First-principles data

- crystalline TaTiN₂ deposited on Al₂O₃, with 4.5 interfacial O atoms per nm²: DFT (r2SCAN) (remark: a learned potential made the glass; this method failed its lab check) EWF 4.914 eV
- Mo₃Ba deposited on HfO₂: DFT (r2SCAN) (remark: a learned potential made the glass; this method failed a lab check: effective work function on HfO₂) EWF 3.282 eV